We ran r2SCAN+D3(BJ)-ATM on Zn2Be2SeS3 in Cm (remark: doubtful: it includes the strain energy of another functional's geometry) and found that its energy of mixing from BeZnSe2 and BeZnS2 in the Cm structure is 5.143 meV/atom.